formula & symmetry & theory & remark & ΔE_f [eV/atom] \\
\hline
Ge7Si5 & No. 6 & MS-PBEl & - & 0.02 \\
Sc4IrPt2Zn & R-3m & HSE06 & - & -1.12 \\
Fe6GaGe & No. 123 & MACE-MPA-0 (machine-learned potential) & - & -0.09 \\
CoAl2 & I4/mmm & HSE06 & doubtful: it includes the strain energy of another functional's geometry & -0.26 \\